crystal, space group, case, theory, result
TaRh3, -, "thin film exposing the (111) face, thickness: approx. 11 Å", GGA-PBEsol, cell parameter a 5.439 Å; average nearest-neighbor distance 2.634 Å; vertical height h between the lowest and highest atoms 8.797 Å
RuCuAl4, I4/mmm, -, r²SCAN, cell parameter a 6.029 Å; c-axis length 5.413 Å
Ca2MgPt4Si3, P-4m2, "Pb substituting for Si (4-fold site), 1 in 12", r²SCAN, cell parameter a 4.198 Å; c-axis length 10.41 Å; average distance from the dopant site to its 4 nearest neighbors 2.878 Å; relative change in volume per atom 2.135 %
BaCu4P2, "R-3m, #166", "zinc at the copper position (6-fold site), 1/16 substitution", r²SCAN, cell parameter a 4.068 Å; c-axis length 24.51 Å; average distance from the dopant site to its 6 nearest neighbors 2.520 Å; relative change in volume per atom 0.704 %
FeB, "Cmcm, #63", "nickel at the iron position, 1/12 substitution", r²SCAN, cell parameter a 2.916 Å; unit-cell edge length b 7.564 Å; c-axis length 2.921 Å; average distance from the dopant site to its 7 nearest neighbors 2.150 Å; relative change in volume per atom -0.077 %
CaF2, "Pnma, #62", "barium at the calcium position, 1/8 substitution", r²SCAN, cell parameter a 6.050 Å; unit-cell edge length b 3.655 Å; c-axis length 7.084 Å; average distance from the dopant site to its 7 nearest neighbors 2.579 Å; relative change in volume per atom 6.397 %
Fe5Ni6Ga, "C2/m, #12", -, GGA-PBEsol, cell parameter a 12.19 Å; unit-cell edge length b 4.979 Å; c-axis length 4.312 Å; ρ 8.895 g/cm³; average nearest-neighbor distance 2.449 Å; interaxial angle β in the conventional cell 90.26 degrees
wurtzite-derived ZnTiN2, -, "vanadium at the titanium position, 1/8 substitution", r²SCAN, cell parameter a 5.647 Å; unit-cell edge length b 6.506 Å; c-axis length 5.187 Å; average distance from the dopant site to its 4 nearest neighbors 1.881 Å; relative change in volume per atom -0.435 %
tetragonal LaVO4, -, "tungsten at the vanadium position, dopant: W, 25%", r²SCAN, cell parameter a 7.484 Å; c-axis length 6.633 Å; average distance from the dopant site to its 4 nearest neighbors 1.789 Å; relative change in volume per atom 1.821 %
Y2CBr2, "R-3m, #166", "silicon at the carbon position, 1/7 substitution", r2SCAN+D3(BJ), cell parameter a 3.800 Å; c-axis length 29.18 Å; average distance from the dopant site to its 6 nearest neighbors 2.747 Å; relative change in volume per atom 2.894 %
RuIrCu2Al8, "C222, #21", -, r²SCAN, cell parameter a 5.015 Å; unit-cell edge length b 8.425 Å; c-axis length 8.568 Å
delta-Al3Ni2, P-3m1, "Cu substituting for Ni, 1 in 18", r²SCAN, cell parameter a 4.014 Å; c-axis length 4.863 Å; average distance from the dopant site to its 11 nearest neighbors 2.563 Å; relative change in volume per atom 0.374 %
LaNiSi2, "R-3m, #166", -, r²SCAN, cell parameter a 3.920 Å; c-axis length 16.43 Å; ρ 5.779 g/cm³; average nearest-neighbor distance 2.536 Å; minimum interatomic distance 2.352 Å
ordered In0.8Al0.2As0.8Sb0.2, "I-4m2, #119", -, r²SCAN, cell parameter a 4.316 Å; c-axis length 30.57 Å
Ni8Si, "I4/mmm, #139", -, GGA-PBEsol, cell parameter a 7.315 Å; c-axis length 3.480 Å
SrBiAs, "C2/c, #15", "potassium at the strontium position, 1/10 substitution", GGA-PBEsol, cell parameter a 4.527 Å; unit-cell edge length b 18.26 Å; c-axis length 4.282 Å; average distance from the dopant site to its 10 nearest neighbors 3.467 Å; relative change in volume per atom 0.597 %
FePd7, "I4/mmm, #139", -, GGA-PBEsol, cell parameter a 3.854 Å; c-axis length 15.39 Å
Ti3Cu3O, "Fd-3m, #227", "sulfur at the oxygen position, 1/4 substitution", r²SCAN, cell parameter a 11.29 Å; average distance from the dopant site to its 6 nearest neighbors 2.284 Å; relative change in volume per atom 3.756 %
Ba2CaPt7Al2, "C2/m, #12", "cadmium at the aluminum position, 1/6 substitution", r²SCAN, cell parameter a 9.763 Å; unit-cell edge length b 5.641 Å; c-axis length 9.265 Å; average distance from the dopant site to its 6 nearest neighbors 2.650 Å; relative change in volume per atom 0.979 %
rock-salt PbTe, Fm-3m, "Ni substituting for Pb, 1 in 16", r²SCAN, cell parameter a 6.525 Å; average distance from the dopant site to its 6 nearest neighbors 3.169 Å; relative change in volume per atom -0.529 %
Hf5Ru6Sn, "Immm, #71", "scandium at the hafnium position (site 2 of 3), dopant: Sc, 20%", r²SCAN, cell parameter a 4.544 Å; unit-cell edge length b 6.444 Å; c-axis length 13.63 Å; average distance from the dopant site to its 8 nearest neighbors 2.803 Å; relative change in volume per atom -0.801 %
Ba2LaZrO6, "C2/m, #12", -, r²SCAN, cell parameter a 10.67 Å; unit-cell edge length b 6.164 Å; c-axis length 6.240 Å
AgGaGeSe4, "I-4, #82", -, HSE, cell parameter a 5.865 Å; c-axis length 10.50 Å
ordered Cd0.25Hg0.75Se0.25Te0.75, "Amm2, #38", -, r²SCAN, cell parameter a 4.575 Å; unit-cell edge length b 9.151 Å; c-axis length 12.94 Å